DFT results

When In3GaPAs2Sb (Pm) is calculated with DFT-PBEsol, the mixing energy relative to Ga4PAs2Sb and In4PAs2Sb in the Pm structure is -4.393 meV/atom.